* α-cristobalite SiO2 (101) with silanol number α_OH = 4.9 nm⁻² (single silanols), C atom (in a molecule with no bond to the surface; bonded to H, C and N; one of 2 alike) of intact adsorbed imidazole, coverage 0.61 per nm²: r2SCAN on r2SCAN+rVV10 geometries Bader charge on C in the ground state 0.43 e, Q_Bader of C (final state, incl. core-hole charge) -0.77 e, ΔN_Bader of the adsorbate (core-hole state minus ground state, overestimates charge transfer) 0.08, range of initial-state C 1s core-level shifts among like atoms (max − min) 0.25 eV
* amorphous Al2O3 with 7.2 OH per nm², C atom (bonded to O and 2 C; one of 2 alike) of intact adsorbed acetylacetone (enol), coverage 0.90 per nm²: r2SCAN on r2SCAN+rVV10 geometries (remark: one small patch, and a learned potential made the glass; the surface is metastable, as it has a lower form; less sure, as electrons probably drifted into a level that the hole pulls down) Q_Bader of C (final state, incl. core-hole charge) -0.36 e, ΔN_Bader of the adsorbate (core-hole state minus ground state, overestimates charge transfer) 0.21
* bare Ru(0001), C atom (bonded to 2 H and 2 C) of intact adsorbed (2,4-dimethylpentadienyl)(ethylcyclopentadienyl)ruthenium, coverage 0.99 per nm²: r2SCAN on r2SCAN+rVV10 geometries (remark: partly dissociated, with a bond stretched by over 18%; the hole is probably overscreened in this small cell; a charge-transfer final state, so the main line may lie higher) Q_Bader of C (final state, incl. core-hole charge) -1.06 e, ΔN_Bader of the adsorbate (core-hole state minus ground state, overestimates charge transfer) 0.74
* hydroxylated m-HfO2(-111) with 2.3 terminal OH, 2.3 bridging OH and 2.3 H2O per nm², C atom (in C2H3O2; bonded to 2 O and C) of reacted acetic acid (split into C2H3O2 (on Hf) and H (on O)), coverage 0.76 per nm²: r2SCAN on r2SCAN+rVV10 geometries (remark: other products may be lower) Bader charge on C in the ground state 1.65 e
* Si(100)-(2×1), with one OH and one H on each dimer, and every OH on the same side of the row, C atom (bonded to 2 H, C and Ga; one of 3 alike) of intact adsorbed GaEt3, coverage 0.85 per nm²: r2SCAN on r2SCAN+rVV10 geometries Bader charge on C in the ground state -0.36 e, Q_Bader of C (final state, incl. core-hole charge) -1.19 e, ΔN_Bader of the adsorbate (core-hole state minus ground state, overestimates charge transfer) 0.08, range of initial-state C 1s core-level shifts among like atoms (max − min) 0.29 eV
* Mo(110), with half a layer of O in threefold hollows (2×1), C atom (bonded to H, 2 C and Zr; one of 5 alike) of intact adsorbed ZrCp(NMe2)3, coverage 0.89 per nm²: r2SCAN on r2SCAN+rVV10 geometries (remark: at best metastable, as a reacted form is lower) Bader charge on C in the ground state -0.19 e, range of initial-state C 1s core-level shifts among like atoms (max − min) 0.06 eV